| Formula | Space group | Case | Functional | Energy of cleavage [J/m2] |
|---|---|---|---|---|
| AgAlCl4 | C2/m | sheet, 3 layers | PBE+D3(BJ) | 0.22 |